| formula | space group | case | theory | D(E) averaged from about 0.4 eV below to about 0.4 eV above E<sub>F</sub> [states/eV per atom] | maximum site-projected spin moment [μB] | energy measured from the state obtained with initially parallel spins [meV per Ni atom] |
|---|---|---|---|---|---|---|
| NiAgF<sub>4</sub> | P2<sub>1</sub>/c, no. 14 | ++−− spin pattern | BEEF-vdW | 0.538 | 1.247 | 51.43 |